Computed values

Crystal	Case	Method	Remark	log10(net TOF / s⁻¹) at 250 °C, without competing reactions	log10(net TOF / s⁻¹) at 400 °C, without competing reactions	log10(net TOF / s⁻¹) at 550 °C, without competing reactions
aminated m-HfO$_2$(001) (3.8 μ-NH$_2$ and 3.8 μ-OH per nm²)	reaction N-H* + MoO2Cl2 → N-MoO2Cl* + HCl at a full inhibitor layer of aniline (bound by aniline + NH2* → C6H6N* + NH3; 3.8 per nm²), less one molecule per cell,, A = 1.06 nm², P = 10 Pa	transition-state theory on HSE06-D3(BJ)//r2SCAN+rVV10	not checked against measurements; an unconfirmed saddle; the slab has a lower form; with estimated vibrations	3.8	3.7	2.9